Computed values

Calculations on GaB4AsSb4 [Cm] with r2SCAN meta-GGA yield a mean distance from the B site to its 4 nearest neighbours of 2.264 Å.
Calculations on KNaPo [P4/nmm] with vdW-DF-cx yield a volume of 37.4 Å³ per atom.
Calculations on CuZnP2O7 [C2] with HSE06 hybrid DFT yield a largest spin moment on one atom of 0.802 μB.
Calculations on AgAuCu3In [P3m1] with DFT (PBEsol) yield a volume of 14.7 Å³ per atom.
Calculations on Co5Pt4 [I4/mmm] with rSCAN (remark: doubtful: it includes the strain energy of another functional's geometry) yield a formation energy of -0.12 eV per atom.
Calculations on GaPdMn2N [P4/mmm] (in the unit cell of FePdMn2N) with HSE06 hybrid DFT yield a net magnetic moment of 1.39 μB per atom.
With PET-OMat-S (machine-learned potential), we obtain for Ru5Au [P4/mmm] a shear modulus (Hill average) of 118.9 GPa, a Young's modulus (Hill average) of 306.5 GPa, an elastic constant C11 of 456.0 GPa, an elastic constant C12 of 99.32 GPa, an elastic constant C13 of 184.6 GPa and an elastic constant C33 of 331.4 GPa.
Calculations on TaAg5Zn4 [P4/mmm] with HSEsol yield a density of states within about 0.2 eV of the Fermi level of 0.290 states/eV per atom.
Calculations on TiSnS4 [P2/m] with PET-MAD-S 1.6 (machine-learned potential) (remark: doubtful: it includes the strain energy of another functional's geometry) yield a formation energy of -0.99 eV per atom.
With PET-MAD-S 1.6 (machine-learned potential), we obtain for Li2NaTaSe2S2 [Fmm2] (remark: without LO-TO splitting) a highest zone-center phonon frequency of 412 cm⁻¹.
With r2SCAN meta-GGA, we obtain for Sn5SSe3Te [I4mm] a volume of 28.3 Å³ per atom.
Calculations on BaCaAg2As2 [P-3m1] (uniaxial strain ∥ [11-20]: +0.75%) with r2SCAN0 yield a calculated band gap of 1.39 eV.
With HSE06+D3(BJ), we obtain for C4H5NO4Se [P-1] (uniaxial strain ∥ [010]: +1.6%) (remark: doubtful: a label or description may not fit the structure that was computed) an energy relative to the unstrained cell of -0.025 meV/atom and a uniaxial stress, positive in tension of 0.067 GPa.
Calculations on Au3PSe4 [I-42m] with DFT (PBEsol) yield a density of 8.116 g/cm³, a mean distance to the nearest neighbour of 2.406 Å, a lattice constant a of 5.799 Å, a lattice constant c of 11.41 Å and a mean distance from the Au site to its 4 nearest neighbours of 2.566 Å.
Calculations on Ir4N [Pm-3m] with r2SCAN meta-GGA (remark: doubtful: two programs disagree under PBEsol) yield a bulk modulus of 325 GPa.
With DFT (PBEsol), we obtain for Sc3CoIn2 [P4/mmm] (at 10 GPa) a lattice constant a of 3.058 Å, a lattice constant c of 11.28 Å, a density of 6.667 g/cm³, a mean distance to the nearest neighbour of 2.800 Å, a shortest distance from In to its first shell of neighbours of 2.983 Å and a longest distance from In to its first shell of neighbours of 3.058 Å.
With SevenNet-0 (machine-learned potential), we obtain for FeAl5 [P-62m] a formation energy of -0.17 eV per atom.
With HSE06+D3, we obtain for InGaTeS [Pm] (Pm atomic arrangement with 0% mixed pairs) a lattice constant a of 6.939 Å, a lattice constant b of 3.976 Å, a lattice constant c of 8.713 Å, a density of 4.910 g/cm³ and a mean distance to the nearest neighbour of 2.538 Å.
With DFT (PBEsol), we obtain for Ca2OF2 [P-3m1] (remark: without LO-TO splitting) a highest zone-center phonon frequency of 403 cm⁻¹.
Calculations on Pd4PtNi5 [C2/m] (in the unit cell of Fe4PtNi5) with r2SCAN meta-GGA yield a net magnetic moment of 0.55 μB per atom.
With MN12-L, we obtain for Ta2Ir [I4/mmm] (uniaxial strain ∥ [001]: +1%) a calculated band gap of 0.00 eV.
With PET-OMat-S (machine-learned potential), we obtain for CaPdGa4 [Cmcm] a shear modulus (Hill average) of 27.68 GPa, a Young's modulus (Hill average) of 72.51 GPa, a Poisson's ratio (Hill average) of 0.310, a longitudinal speed of sound in a polycrystal of 4.045 km/s, a transverse speed of sound in a polycrystal of 2.124 km/s and an elastic Debye temperature of 264.2 K.
With SevenNet-l3i5 (machine-learned potential), we obtain for Ni3Zn [I4/mmm] a volume of 11.4 Å³ per atom.
Calculations on NiBi2O6 [P4_2/mnm] (spins antiparallel between neighbouring (001) planes) with r2SCAN meta-GGA yield a lattice constant a of 4.821 Å, a lattice constant c of 9.757 Å, a density of 8.387 g/cm³ and a mean distance to the nearest neighbour of 2.051 Å.